| Crystal | Case | Theory | Remark | Result |
|---|---|---|---|---|
| (001)-oriented polar orthorhombic Hf0.5Zr0.5O2 (space group Pca2_1) between short-circuited zirconium-terminated ZrN(111) electrodes | 8 cation planes thick, ordered alloy, rock-salt ZrN strained to fit the film, abrupt single-domain model, polarization counted from cubic fluorite | spin-polarized r²SCAN+rVV10 on geometries relaxed without spin | the same calculation in r2SCAN+rVV10 missed its lab check; the electrode is strained by up to 6.7%; a band edge is near the Fermi level in r2SCAN+rVV10, so carriers may spill into the film; includes any change in the interface's bonding | Φn(P away from electrode) − Φn(P toward electrode) 0.70 eV |
| ferroelectric o-phase (Pca21) Hf0.5Zr0.5O2 (001) layer between two grounded W (110) contacts | 8 cation planes thick, ordered alloy, bcc W strained to fit the film, abrupt single-domain model, polarization counted from cubic fluorite, with 1/2 H added for each outermost cation at its top interface, at the bottom electrode | r²SCAN+rVV10 | this method missed its lab check; includes any change in the interface's bonding | Φn(P away from electrode) − Φn(P toward electrode) -0.31 eV; thick-film-scaled ΔΦB for electrons (P away from electrode − P toward electrode) -0.30 eV; screening length λ_eff -0.024 Å |
| metal-ferroelectric-metal stack of (001)-oriented P4mm PbTiO3 and Pd(001) electrodes at zero bias | 16 cation planes thick, ending in TiO2 below and PbO above, fcc Pd strained to fit the film, abrupt single-domain model, at the bottom electrode | LDA on r²SCAN+rVV10 geometries | the same calculation in r2SCAN+rVV10 missed its lab check; carriers spilled into the film in r2SCAN+rVV10, so barriers and fields reflect a pinned band edge, not the interface; includes any change in the interface's bonding | Φn(P away from electrode) − Φn(P toward electrode) 1.04 eV |
| a shorted capacitor of wurtzite Al0.67Sc0.33N (0001) on Ti-ended TiN(111) and under Al(111) | 8 cation planes thick, ordered alloy with zigzag chains of the rarer cation, rock-salt TiN and fcc Al strained to fit the film, abrupt single-domain model, at the bottom electrode | TASK on r²SCAN+rVV10 geometries | the same calculation in r2SCAN+rVV10 missed its lab check; the bottom electrode is strained by up to 5.6%; an electrode reconstructed; includes any change in the interface's bonding | Φn(P away from electrode) − Φn(P toward electrode) -1.31 eV |
| metal-ferroelectric-metal stack of (001)-oriented P4mm BaTiO3 and Au(001) electrodes at zero bias | 17 cation planes thick, ending in TiO2, fcc Au strained to fit the film, abrupt single-domain model | LDA on r²SCAN+rVV10 geometries | the same calculation in r2SCAN+rVV10 missed its lab check; sensitive to the k-mesh; carriers spilled into the film in r2SCAN+rVV10, so barriers and fields reflect a pinned band edge, not the interface; includes any change in the interface's bonding | Φn(P away from electrode) − Φn(P toward electrode) 0.14 eV |
| (001)-oriented polar orthorhombic HfO2 (space group Pca2_1) between short-circuited nitrogen-terminated ZrN(111) electrodes | 8 cation planes thick, rock-salt ZrN strained to fit the film, abrupt single-domain model, polarization counted from cubic fluorite | r²SCAN+rVV10 | this method missed its lab check; the electrode is strained by up to 6.9%; an electrode reconstructed; includes any change in the interface's bonding | Φn(P away from electrode) − Φn(P toward electrode) -1.21 eV; thick-film-scaled ΔΦB for electrons (P away from electrode − P toward electrode) -0.95 eV; screening length λ_eff -0.076 Å |
| short-circuited capacitor of tetragonal P4mm PbTiO3(001) with TiN(001) electrodes | 16 cation planes thick, ending in TiO2 below and PbO above, rock-salt TiN strained to fit the film, abrupt single-domain model, at the bottom electrode | RPBE on r²SCAN+rVV10 geometries | the same calculation in r2SCAN+rVV10 missed its lab check; the electrode is strained by up to 8.1%; sensitive to the k-mesh; carriers spilled into the film in r2SCAN+rVV10, so barriers and fields reflect a pinned band edge, not the interface; includes any change in the interface's bonding | Φn(P away from electrode) − Φn(P toward electrode) 0.28 eV |
| short-circuited LaNiO3/KNbO3/LaNiO3 (001) capacitor with a tetragonal P4mm film and NiO2-terminated electrodes | 17 cation planes thick, ending in KO, cubic perovskite LaNiO3 strained to fit the film, abrupt single-domain model | LDA on r²SCAN+rVV10 geometries | the same calculation in r2SCAN+rVV10 missed its lab check; sensitive to spin; carriers spilled into the film in r2SCAN+rVV10, so barriers and fields reflect a pinned band edge, not the interface; includes any change in the interface's bonding | Φn(P away from electrode) − Φn(P toward electrode) 0.58 eV |
| ferroelectric o-phase (Pca21) Hf0.5Zr0.5O2 (001) layer between two grounded Mo (110) contacts | 8 cation planes thick, ordered alloy, bcc Mo strained to fit the film, abrupt single-domain model, polarization counted from cubic fluorite, with 1/2 H added for each outermost cation at its top interface, at the top electrode | r²SCAN+rVV10 | this method missed its lab check; includes any change in the interface's bonding | Φn(P away from electrode) − Φn(P toward electrode) -0.26 eV; thick-film-scaled ΔΦB for electrons (P away from electrode − P toward electrode) -0.25 eV; screening length λ_eff -0.020 Å |
| BaTiO3(001) thin-film capacitor (polar tetragonal P4mm phase) with Co-terminated CoAl(001) electrodes at zero bias (short circuit) | 16 cation planes thick, ending in TiO2 below and BaO above, CsCl-type CoAl strained to fit the film, abrupt single-domain model, at the top electrode | LDA on r²SCAN+rVV10 geometries | the same calculation in r2SCAN+rVV10 missed its lab check; carriers spilled into the film in r2SCAN+rVV10, so barriers and fields reflect a pinned band edge, not the interface; sensitive to spin; includes any change in the interface's bonding | Φn(P away from electrode) − Φn(P toward electrode) 0.55 eV |
| (001)-oriented polar orthorhombic Hf0.5Zr0.5O2 (space group Pca2_1) between short-circuited titanium-terminated TiN(111) electrodes | 8 cation planes thick, ordered alloy, at -2% biaxial strain, rock-salt TiN strained to fit the film, abrupt single-domain model, polarization counted from cubic fluorite | PBEsol on r²SCAN+rVV10 geometries | the same calculation in r2SCAN+rVV10 missed its lab check; includes any change in the interface's bonding | Φn(P away from electrode) − Φn(P toward electrode) 0.37 eV |
| wurtzite Al0.67Sc0.33N(0001) capacitor with short-circuited Mo(110) electrodes | 8 cation planes thick, ordered alloy with zigzag chains of the rarer cation, bcc Mo strained to fit the film, abrupt single-domain model | RPBE on r²SCAN+rVV10 geometries | the same calculation in r2SCAN+rVV10 missed its lab check; includes any change in the interface's bonding | Φn(P away from electrode) − Φn(P toward electrode) -0.35 eV |
| PbTiO3(001) thin-film capacitor (polar tetragonal P4mm phase) with Ru-terminated RuAl(001) electrodes at zero bias (short circuit) | 17 cation planes thick, ending in TiO2, CsCl-type RuAl strained to fit the film, abrupt single-domain model | RPBE on r²SCAN+rVV10 geometries | the same calculation in r2SCAN+rVV10 missed its lab check; the electrode is strained by up to 8.0%; carriers spilled into the film in r2SCAN+rVV10, so barriers and fields reflect a pinned band edge, not the interface; includes any change in the interface's bonding | Φn(P away from electrode) − Φn(P toward electrode) 0.81 eV |
| ferroelectric o-phase (Pca21) Hf0.5Zr0.5O2 (001) layer between two grounded Ir (111) contacts | 8 cation planes thick, ordered alloy, fcc Ir strained to fit the film, abrupt single-domain model, polarization counted from cubic fluorite | r²SCAN+rVV10 | this method missed its lab check; the electrode is strained by up to 6.7%; includes any change in the interface's bonding | Φn(P away from electrode) − Φn(P toward electrode) -0.11 eV; thick-film-scaled ΔΦB for electrons (P away from electrode − P toward electrode) -0.10 eV; screening length λ_eff -0.008 Å |
| metal-ferroelectric-metal stack of (001)-oriented P4mm KNbO3 and Pd(001) electrodes at zero bias | 17 cation planes thick, ending in KO, fcc Pd strained to fit the film, abrupt single-domain model | LDA on r²SCAN+rVV10 geometries | the same calculation in r2SCAN+rVV10 missed its lab check; a band edge may be pinned at the Fermi level; includes any change in the interface's bonding | Φn(P away from electrode) − Φn(P toward electrode) 0.68 eV |
| ferroelectric o-phase (Pca21) Hf0.5Zr0.5O2 (001) layer between two grounded Al (111) contacts | 8 cation planes thick, ordered alloy, fcc Al strained to fit the film, abrupt single-domain model, polarization counted from cubic fluorite | LDA on r²SCAN+rVV10 geometries | the same calculation in r2SCAN+rVV10 missed its lab check; the electrode is strained by up to 6.9%; includes any change in the interface's bonding | Φn(P away from electrode) − Φn(P toward electrode) -0.04 eV |